Calculated properties

[PBE0-D3(BJ)/SMD//B3LYP-D4] aqueous-phase Si–N bond breaking by H3PO4 in silicon nitride modeled by the Si(NH2)3-NH2 cluster, 2 further explicit waters, etchant at 1 mol/L, associative path (remark: this method missed its lab check; ωB97M-V's Si-N barriers are far below those from measured etch rates): Gibbs free energy of activation ΔG‡ at 25 °C for the greatest climb from the reactants or any previously reached minimum = 49.5 kJ/mol, log10 of the pseudo-first-order Eyring rate constant per bond in s⁻¹ at 25 °C and 1 mol/L etchant = 4.1
[r2SCAN ΔSCF on r2SCAN+rVV10 geometries] clean Cu(111), C atom (bonded to 3 H and N; one of 6 alike) of intact adsorbed P(NMe2)3, coverage 1.14 per nm² (remark: not checked against measurements; the hole is probably overscreened in this small cell): core-level C 1s binding-energy shift (relative to C bonded to 3 H and N in gaseous P(NMe2)3, after adding the adsorbate-free surface's work function) = -0.46 eV, final-state (screening) part of the C 1s shift (relative to C bonded to 3 H and N in gaseous P(NMe2)3, after adding the adsorbate-free surface's work function) = -2.17 eV
[DD-r2SCAN] monoclinic gallia, bromine replacing oxygen, on the O site with 3 Ga neighbours at a mean 1.91 Å, net spin 1 μB at charge +2 and 0 μB at charge +1 (remark: one charge is never the lowest (negative U); such values missed their lab check): effective phonon energy ħΩ in charge state +2, along the +2/+1 configuration coordinate = 28 meV, ΔE_rel at q = +1, initial geometry q = +2 = 1.46 eV, Huang–Rhys S of the final charge state +1 after a vertical transition at the geometry of charge state +2 = 38, effective phonon energy ħΩ in charge state +1, along the +2/+1 configuration coordinate = 33 meV, photoluminescence linewidth at 0 K for recombination of a conduction-band electron with the defect in charge state +2 = 0.57 eV
[LAK on r2SCAN geometries] non-crystalline In-Ga oxide of metal composition In:Ga = 2:1, In atom (bonded to 6 O; 2.89 Å from the defect) at interstitial H (charge -1; as a hydroxyl; nearest metals In at 2.4 Å, In at 2.5 Å, In at 2.5 Å, In at 2.9 Å and Ga at 3.2 Å) (remark: such values missed their lab check, which had only other elements; a learned potential made the glass; it may ionize in a larger cell; metals trap two of the electrons, and in HSE06 such forms are almost never as stable as charge +1; includes a lasting rearrangement of the glass): QCC C_Q for In-115 = -306 MHz